DFT results

Within r2SCAN ΔSCF on r2SCAN+rVV10 geometries, a surface O atom (bonded to Si, and to Al of the adsorbate; 0.3 Å below the adsorbate-free surface's top heavy atom) beside the adsorbed product of the step O-AlMe2* + H → O-AlMe* + CH4 (earlier: AlMe3 monomer binds at O-H and loses Me as CH4) on hydroxylated α-cristobalite SiO2(101) (single silanols, 4.9 OH/nm²) (0.61 nm⁻² coverage) (remark: its lab check passed, but had no case like this; the product may have lower forms) is found to have a core-level O 1s binding energy (from the vacuum level of the adsorbate-free surface, calibrated to one measured line) of 536.61 eV, a core-level O 1s binding-energy shift (relative to the substrate's own line) of -1.36 eV, an initial-state part of the O 1s shift (relative to the substrate's own line) of -1.05 eV and a final-state (screening) part of the O 1s shift (relative to the substrate's own line) of -0.31 eV.